With EAM (force field), we obtain for the (110) facet of Ti<sub>2</sub>W in #139 (9.0 Å thick layer) a γ<sub>surf</sub> of 1.71 J/m^2.